Calculated properties

* t-ZrO2 (112) slab in vacuum (P42/nmc, 8 cation layers), indexing cell: 3.6 × 3.6 × 5.2 Å, in-plane lattice: relaxed, reference area: as cut, surfaces: bare: r²SCAN on r²SCAN+rVV10 geometries (remark: not checked against measurements; the film left that phase as it relaxed, and what it became depends on the search) excess energy per surface area (mean of both faces, relative to the crystal) 1.289 J/m², energy relative to the bulk monoclinic (P21/c) phase 451.7 meV per cation, magnitude of the difference between its faces' vacuum levels 0.00 eV
* GaAs (F-43m), Ge_As at the ESF on the (111) plane, in the q = -1 charge state: r²SCAN (VASP) Bader charge of Ge (on the site nearest the fault plane) -0.4 e, shortest Ge-Ga distance (on the site nearest the fault plane) 2.397 Å, displacement of Ge off its site (on the site nearest the fault plane) 0.00 Å, Bader charge of Ge (far from the fault) -0.4 e, shortest Ge-Ga distance (far from the fault) 2.397 Å, displacement of Ge off its site (far from the fault) 0.00 Å
* aqueous cleavage of the Si-O bond of Si(OSiH3)2(SiH3)-OSiH3 (a cluster model of silicon's native oxide) by HF with H3O⁺, with 3 extra water molecules treated explicitly, 1 mol L⁻¹ preassembled etchant, via an associative pathway: r²SCAN-D4/SMD//B3LYP-D4 (remark: this method missed its lab check) Gibbs energy of the reactant complex relative to the separated reactants (25 °C) 38.7 kJ/mol, Gibbs energy of the first transition state relative to the separated reactants (Si-F forms and 3 H transfers, 25 °C) 62.8 kJ/mol, Gibbs energy of the first intermediate relative to the separated reactants (adduct, 25 °C) 53.6 kJ/mol, Gibbs energy of the second intermediate relative to the separated reactants (adduct, 25 °C) 52.8 kJ/mol, Gibbs energy of the second transition state relative to the separated reactants (Si-O breaks, 25 °C) 63.4 kJ/mol, Gibbs energy of the product complex relative to the separated reactants (25 °C) 28.5 kJ/mol
* (Al, Ta) co-doped rutile TiO2 with 1 Al and 1 Ta on Ti sites in 8 formula units, lowest-energy configuration found, (001) film under -2% biaxial strain, space group Cm, ideal rutile axes with a ≤ b: r²SCAN+rVV10 (remark: not checked against measurements) lattice constant a 4.489 Å, lattice constant b 4.489 Å, lattice constant c 2.997 Å, volume per formula unit 30.19 Å³, largest deviation of a cell angle from 90° 0.3 degrees
* unmodified iridium (111), ordered monolayer of the thiol C12H26S (R-SH → RS* + ½ H2, R = dodecyl): rev-vdW-DF2 (remark: this kind of calculation missed its lab check) packing density with the lowest energy per molecule (out of 3.93, 4.49 and 5.24) 3.93 molecules/nm²
* uncovered Cu(111) surface, reaction Et* → CH2=CH2* + H* (ligand's decomposition on a metal; following C2H6 → Et* + H), lateral cell area of 0.88 nm²: rev-vdW-DF2//r²SCAN+rVV10 (remark: not checked against measurements) reaction energy 0.33 eV, reaction energy (to the product, at the best site found) 0.10 eV
* amorphous Al2O3 with 7.2×10¹⁴ OH/cm², reaction O-[C3H9Si]* + AlMe2(OiPr) → O-AlMe(OiPr)* + [C3H9Si]Me (AlMe2(OiPr) = isopropoxodimethylaluminium) at a full inhibitor layer of (dimethylamino)trimethylsilane (bound by SiMe3(NMe2) + H* → SiC3H9* + C2H7N; 2.7 per nm²), less one molecule per cell,, supercell area 1.11 nm², p_gas = 10 Pa: transition-state theory on rev-vdW-DF2//r²SCAN+rVV10 (remark: not checked against measurements; a higher saddle may lie on the way; one patch of a glass that a learned potential made; the slab has a lower form; with estimated vibrations) log10 of the net rate per site in s⁻¹, ignoring competing reactions (150 °C) -10.8, log10 of the net rate per site in s⁻¹, ignoring competing reactions (250 °C) -6.3, log10 of the net rate per site in s⁻¹, ignoring competing reactions (350 °C) -3.6
* bilayer of WSSe (Se-W-S from the bottom) on MoSe2 in AbA AbA stacking, site order bottom to top, uppercase = anion, coherently strained layers: optB86b-vdW (remark: not checked against measurements; sensitive to the choice of valence shells) energy relative to AbA BcB stacking 67.69 meV per unit cell, interlayer spacing between the facing atomic planes 3.801 Å
* 4H-SiC, nearest-neighbor H_i–B_Si pair, 4H polytype, charge -1, spin 1/2, on the hexagonal site of Si, about C3v symmetry, nucleus: Si with 4 C at 1.87 to 1.91 Å, 2.55 Å from the atom with the most spin, mean of 3 alike: hybrid DFT (HSE06) net spin on the atom (in its Voronoi cell) 0.050 electrons, net s spin on the atom (in its PAW sphere) 0.003 electrons, net p spin on the atom (in its PAW sphere) 0.004 electrons, net d spin on the atom (in its PAW sphere) 0.013 electrons
* monoclinic HfO2 (P21/c), point defect Cr_i: r²SCAN with HSE06 band edges (remark: a lower state may be missing; a charge may not be stable; the carriers may be the host's own) highest stable charge 5 e
* Hf-alloyed BaTiO3 perovskite with 3 Hf on the Ti sublattice per 8 formula units, one quasi-random cell, stress-free, space group Cm, pseudocubic axes a ≤ b ≤ c, single domain at 0 K and fixed strain: r²SCAN+rVV10 with PBEsol's Born charges and ε∞ (remark: this method missed its lab check; the cell is polar, so this may be a frozen ferroelectric's response) mean static permittivity 40.9, static permittivity along a 43.8, static permittivity along b 39.5, static permittivity along c 39.5
* Hf0.5Zr0.5O2:Cd (3.12 cat%) in the monoclinic P21/c phase with compensating V_O on 1.56% of sites, σ = 0, single SQS configuration, Zr16Hf15CdO63: DFT (PBEsol) (remark: not checked against measurements) shortest edge of the pseudocubic cell 5.124 Å, middle edge of the pseudocubic cell 5.193 Å, longest edge of the pseudocubic cell 5.298 Å